Calculated properties

crystal; system; theory; distance between the Co and Cl atoms whose bond is broken in the reaction [angstrom]; Co-Cl Mayer bond order (bond broken by the reaction); distance between the H and O atoms whose bond is broken in the reaction [angstrom]; H-O Mayer bond order (bond broken by the reaction); d(Co–O) for the bond formed by the reaction [angstrom]; MBO(Co–O) for the bond formed during the reaction
encounter complex of the gas-phase protolysis CoCl2 + CH3CH(CH3)OH → Co(CH3CH(CH3)O)Cl + HCl; quartet; ωB97X-D3(BJ); 2.16; 0.94; 0.97; 0.94; 2.05; 0.32